{"compound": "HfTiN2", "space_group": "R-3m", "system": "face: (0 0 1), rich: N", "method": "DFT-r2SCAN", "surface energy γ of the energetically favored (001) termination at the nitrogen-rich limit [J/m2]": 2.51, "work function Φ of the lowest-energy (001) surface termination under the most N-rich conditions [eV]": 6.97}